First-principles data

Compound; System; Method; Remark; Energy of the heaped or upright form relative to the flat-lying form [eV]
a 5-atom Mn cluster on Al(111); unreacted with the surface; r2SCAN+rVV10; "this method missed its lab check; rests on an intact structure that is metastable against reacting with the surface"; 0.50
a 6-atom Sn cluster on bare β-Si3N4(0001); unreacted with the surface; r2SCAN+rVV10; "this method missed its lab check; the surface is metastable, as it has a lower form"; 1.70
Zn_3 cluster on the hydroxylated (-111) surface of monoclinic HfO2 with 2.3 nm⁻² terminal OH and 2.3 nm⁻² bridging OH; adsorption only, no surface reaction; rev-vdW-DF2; the same calculation in r2SCAN+rVV10 missed its lab check; 0.03